Simulation summary

## CH3F adsorbed on Si(100)-(2×1), with one H on each dimer atom, coverage 0.85 per nm², intact
ωB97M-V//r2SCAN+rVV10 results
remark: not checked against measurements
E_ads (negative for stable adsorption): -0.28 eV

## amorphous InGaZnO4 of low density (5.24 g/cm³), O atom (bonded to 1 In, 1 Ga and 1 Zn at 1.80 to 2.17 Å) (the lower in coupling of 2 such), defect-free, quenched sample 6
r2SCAN with semicore states results
remark: such values missed their lab check; a learned potential made the glass; the sign means little, as η is near 1
¹⁷O C_Q: 4.34 MHz

## alpha-quartz SiO2, substitutional Ir impurity at the Si site (Ir_Si), spin-polarized, total moment 2 μB at charge state -1 and 1 μB at charge state -2
DFT (r2SCAN) results
remark: such values missed their lab check
E(q = -1, Req of q = -2) − E(q = -1, Req of q = -1): 1.06 eV
HR factor, q = -1, starting at the q = -2 geometry: 33
ħΩ (charge -1, -1/-2 configuration coordinate): 24 meV
E(q = -2, Req of q = -1) − E(q = -2, Req of q = -2): 1.16 eV
HR factor, q = -2, starting at the q = -1 geometry: 35
ħΩ (charge -2, -1/-2 configuration coordinate): 26 meV

## m-HfO2, Ir interstitial (Ir_i), spin-polarized, total moment 0 μB at charge state +1 and 1 μB at charge state 0
DD-r2SCAN results
remark: one charge is never the lowest (negative U)
ε(+/0) − Ev: 5.50 eV
Ec − ε(+/0): 1.08 eV